Computed values

Task: estimate the r2SCAN+rVV10 with HSE06 band edges result for monolayer MgBr₂ stacked on monolayer PbBi₂Te₄ (remark: this method failed a lab check: barrier for holes).
Answer: hole barrier from the lower sheet into the upper 2.55 eV

Task: estimate the r2SCAN+rVV10 with HSE06 band edges result for BiOCl on HfNI (remark: this method failed a lab check: barrier for holes).
Answer: hole barrier from the lower sheet into the upper 2.99 eV

Task: estimate the r2SCAN+rVV10 with HSE06 band edges result for BiOI on InSe (remark: this method failed a lab check: barrier for holes).
Answer: hole barrier from the lower sheet into the upper 0.393 eV

Q: What does r2SCAN+rVV10 with HSE06 band edges give for monolayer WTeS stacked on monolayer WTeSe (remark: this method failed a lab check: barrier for holes)?
A: The hole barrier from the lower sheet into the upper is 0.601 eV.